Formula  Space group  Method  Result
Mo2ReTc  P4_2/mmc, no. 131  DFT (r2SCAN)  volume 15 Å³ per atom
LaB3N4  P-6m2, no. 187  DFT (r2SCAN)  ε(0) 11